Computed values

crystal	symmetry	case	method	remark	result
Re	P6₃/mmc, No. 194	vacancy-mediated yttrium diffusion, occupying the Re lattice site, associated with a missing Re atom	r2SCAN meta-GGA	this method missed its lab check on differences between solutes; may not be converged with the cell's size	activation energy of diffusion with equilibrium vacancies 3.97 eV; activation energy of diffusion at a fixed vacancy concentration 0.72 eV
MoC	P-6m2	Ag migration by the vacancy mechanism, on Mo's site, paired with a vacancy of Mo, rich limits set by the pure elements or spontaneous vacancies, ignoring other compounds	optB86b-vdW on r2SCAN geometries	the same calculation in r2SCAN missed its lab check; diffusion in real samples may be far faster	activation energy of diffusion with equilibrium vacancies (Mo-rich) 8.55 eV; activation energy of diffusion with equilibrium vacancies (C-rich) 8.10 eV
Nb2N	P-31m	Li migration by the vacancy mechanism, on Nb's site, paired with a vacancy of Nb, rich limits set by the pure elements or spontaneous vacancies, ignoring other compounds	r2SCAN meta-GGA	this method missed its lab check; diffusion in real samples may be far faster	activation energy of diffusion with equilibrium vacancies (Nb-rich) 5.78 eV; activation energy of diffusion with equilibrium vacancies (N-rich) 4.20 eV
Ti₂AlC	P6₃/mmc, No. 194	vacancy-mediated tin diffusion, occupying the Al lattice site, associated with a missing Al atom	PBEsol on r2SCAN geometries	the same calculation in r2SCAN missed its lab check; diffusion in real samples may be far faster	activation energy of diffusion with equilibrium vacancies (against bulk Al) 3.75 eV